Simulation summary

At the DFT-PBEsol level, tetragonal PdNiGe (No. 129) shows a wavenumber of the lowest-lying optical phonon at the Brillouin zone centre (negative if imaginary) of 100.5 cm^-1.
At the rev-vdW-DF2 level, monoclinic ZrSnSe4 (No. 10) shows a wavenumber of the lowest-lying optical phonon at the Brillouin zone centre (negative if imaginary) of 25.28 cm^-1.